Computed values

## Zr6PtZn (space group Pm-3)
r2SCAN+SOC results
E_form: -0.36 eV/atom

## LiAgSe (space group F-43m)
MACE-MPA-0 (machine-learned potential) results
E_form: -0.56 eV/atom

## AsSCl (space group P3m1)
rVV10 results
E_form: -0.52 eV/atom

## TaNbMoP3 (space group R3)
PET-MAD-S 1.6 (machine-learned potential) results
E_form: -0.92 eV/atom

## LaPtZn (space group P-6m2)
OFR2 results
E_form: -0.90 eV/atom

## MgCd3Te3Se (space group Pm)
PET-MAD-S 1.6 (machine-learned potential) results
E_form: -0.75 eV/atom

## Ga2Al2In3P7 (space group Imm2)
DFT (PBEsol) results
E_form: -0.36 eV/atom

## K2CaMgAs2 (space group P-4m2)
DFT (PBEsol) results
E_form: -0.76 eV/atom